First-principles data

When MnSeO4 (space group #63) is calculated with r²SCAN+U, the Mn root mean square displacement (1D RMSD) at 0 K is 0.047 Å, the Se root mean square displacement (1D RMSD) at 0 K is 0.037 Å and the O root mean square displacement (1D RMSD) at 0 K is 0.062 Å.